Computed values

Compound	Case	Theory	Remark	Quadrupole coupling C_Q of ¹⁷O [MHz]
InGaZnO$_4$ in a low-density amorphous state at 4.75 g/cm³	O atom (bonded to 3 In and 1 Zn; 3.03 Å from the defect) at an O vacancy holding one H (charge -1; as H on metal; the missing O was bonded to 3 In; nearest metals In at 2.0 Å, In at 2.2 Å, In at 2.3 Å, Ga at 3.2 Å and Zn at 3.6 Å)	LAK on r2SCAN geometries	such values missed their lab check; a learned potential made the glass; it may ionize in a larger cell; metals trap two of the electrons, and in HSE06 such forms are almost never as stable as charge +1	2.28